First-principles data

crystal & symmetry & case & functional & surface energy [J m-2] \\
\hline
Ga1 Ni1 Tb1 & Pnma, #62 & (100) facet, spin-restricted & r²SCAN & 1.5 \\
Al2 Cu2 Nb1 Ta1 & Amm2, #38 & (120) facet & r²SCAN & 2.4 \\